Calculations on molybdenum diphosphide (C2/m) (+1.5% equibiaxial strain in (001)) with r²SCAN (remark: without LO-TO splitting) yield a top optical phonon of 447 cm⁻¹.
Calculations on LiBaSH (P4/nmm) with LDA (remark: without LO-TO splitting) yield a top optical phonon of 694 cm⁻¹.
Calculations on CuAgCdSiS$_{2}$Te$_{2}$ (C2) with rev-vdW-DF2 (remark: without LO-TO splitting) yield a top optical phonon of 421 cm⁻¹.
Calculations on orthorhombic PtSi (Pnma) (+6.75% shear strain between [010] and [100]) with GGA-PBEsol (remark: without LO-TO splitting) yield a top optical phonon of 416 cm⁻¹.
Calculations on NbAg$_{5}$ (P4/mmm) with GGA-PBEsol (remark: without LO-TO splitting) yield a top optical phonon of 194 cm⁻¹.
With r²SCAN, we obtain for Sc2HfO5 (Cmcm) (remark: without LO-TO splitting) a top optical phonon of 748 cm⁻¹.
Calculations on LaTiPt$_{2}$Zn (I$\bar{4}$m2) (+0.75% equibiaxial strain in (100)) with GGA-PBEsol (remark: without LO-TO splitting) yield a top optical phonon of 228 cm⁻¹.
With GGA-PBEsol, we obtain for GaB$_{3}$N$_{3}$As (R3m) (remark: without LO-TO splitting) a top optical phonon of 1151 cm⁻¹.
With Stillinger-Weber (force field), we obtain for CdZnHg2STe3 (Amm2) (-2.4% biaxial strain in the (001) plane) (remark: without LO-TO splitting) a top optical phonon of 347 cm⁻¹.
Calculations on MgHfN$_{2}$ (I4$_{1}$/amd) with r²SCAN (remark: without LO-TO splitting) yield a top optical phonon of 584 cm⁻¹.
Calculations on LaAu$_{4}$ (I4/mmm) with GGA-PBEsol (remark: without LO-TO splitting) yield a top optical phonon of 176 cm⁻¹.
With PET-OMAD-S (machine-learned potential), we obtain for Nb$_{2}$Ru (P$\bar{3}$m1) (remark: without LO-TO splitting) a top optical phonon of 235 cm⁻¹.
With PET-OMAD-S (machine-learned potential), we obtain for AgCuPS$_{4}$ (I$\bar{4}$) (-4.5% equibiaxial strain in (001)) (remark: without LO-TO splitting) a top optical phonon of 510 cm⁻¹.
With r²SCAN, we obtain for calcium pyrovanadate (C2/m) (remark: without LO-TO splitting) a top optical phonon of 937 cm⁻¹.
With GGA-PBEsol, we obtain for ε-trinickel nitride (remark: without LO-TO splitting) a top optical phonon of 638 cm⁻¹.
Calculations on CuAlCOCl$_{4}$ (P$\bar{1}$) (+1% [100] uniaxial strain, lateral dimensions fixed) with PET-OMat-S+D3(BJ) (machine-learned potential) (remark: without LO-TO splitting) yield a top optical phonon of 2123 cm⁻¹.